DFT (PBE) gives cubic Ba2O6TiZr [Fm-3m] (remark: doubtful: the cell and its end members may not have kept one structure) a ΔH_mix relative to BaZrO3 (Pm-3m) and BaTiO3 (Pm-3m) of -2.350 meV atom⁻¹.